DFT results

- polar orthorhombic (Pca21) HfO2 with Al on 6.25% of the cation sites and compensating vacancies on 1.56% of the O sites, with the dopants filling adjacent cation planes in turn, normal to the polar phase's b axis, stress-free, Hf30Al2O63 cell, single domain, axis 1 the long one and 3 along the polarization as counted from fluorite: DFT-LDA (remark: not checked against measurements) second-order elastic constant C11 364 GPa, second-order elastic constant C22 401 GPa, second-order elastic constant C33 400 GPa, second-order elastic constant C23 133 GPa, second-order elastic constant C13 112 GPa, second-order elastic constant C12 146 GPa
- [Fe(C5H7O2)(H2O)4]2+ in water, octahedral, sextet, ligand bound by 2 carbonyl O; ligand, in any protonation state: acetylacetonate: B3LYP-D4/C-PCM with 12 explicit outer waters mean bond length from Fe to the ligand's carbonyl O 1.995 Å, mean Fe–O(water) bond distance 2.056 Å, total number of HBs donated to the outer solvating waters 8, number of H-bonds accepted from outer-shell waters 3
- amorphous phosphosilicate with a 1:8 phosphorus-to-silicon atom ratio (represented by Si32P4O74), reaction P-O + HCl → P-Cl + H-O of one molecule with one P-O bond, at one 1.58 Å bond between the attacked P (bonded to 4 O) and the leaving O (bonded to 1 P and 1 Si, bond angle 137°), selected for its low transition state: r2SCAN+rVV10 (remark: this method missed its lab check on reaction energies; the glass is a bond-switching model) energy change on reaction, starting from the free gas and the gas-free glass (negative when favoured) -0.04 eV
- reaction Ni(CH2CHCH2)2(g) + 2 SiH3N(CH3)2(g) → NiSi2(s) + 2 CH3NCH2(g) + 3 C2H2(g) + 6 H2(g): RPBE//rev-vdW-DF2 (remark: this method missed its lab check, putting depositions too far uphill) reaction energy without zero-point or thermal corrections 7.27 eV, reaction Gibbs energy at 200 °C with all gaseous species at partial pressures of 1 bar 1.20 eV, reaction Gibbs energy at 300 °C with all gaseous species at partial pressures of 1 bar 0.15 eV, reaction Gibbs energy at 400 °C with all gaseous species at partial pressures of 1 bar -0.91 eV
- monoclinic HfO2 (space group P21/c), interstitial Rh, net spin 1 μB at charge +2 and 0 μB at charge +1: HISS (remark: such barriers missed their lab check, and real ones can be far lower) classical electron capture barrier at charge +2 from the configuration coordinate diagram 1.62 eV, non-radiative electron-capture barrier by Marcus theory, starting from charge state +2 1.85 eV
- ZB AlN containing 41.7% lutetium (cation basis), zero external stress, random alloy modelled by one Al28Lu20N48 SQS: HSE06 on r2SCAN+rVV10 geometries (remark: not checked against measurements) energy relative to the wurtzite phase 107.8 meV per formula unit
- cubic ZnSe (zinc selenide) (space group F-43m), shear displacement of 1/6[11-2] across the (111) slip plane, glide-set plane, compressed 3% along the slip-plane normal, with the work term of that constant normal stress included in the energy: r2SCAN meta-GGA Burgers vector magnitude of the slip 2.313 Å
- non-crystalline In–Ga–Zn oxide with [In]:[Ga]:[Zn] = 1:1:4, O atom (bonded to 2 Ga and 1 Zn; to 2 Ga and 2 Zn without the defect; 3.34 Å from the defect) at an O vacancy holding one H (charge -1; as H on metal; the missing O was bonded to 1 In and 2 Zn; nearest metals Zn at 1.9 Å, Zn at 1.9 Å, In at 2.5 Å, Zn at 3.0 Å and Ga at 3.1 Å): LAK on r2SCAN geometries (remark: such values missed their lab check; a learned potential made the glass; metals trap two of the electrons, and in HSE06 such forms are almost never as stable as charge +1; includes a lasting rearrangement of the glass) ¹⁷O quadrupolar coupling constant C_Q 4.94 MHz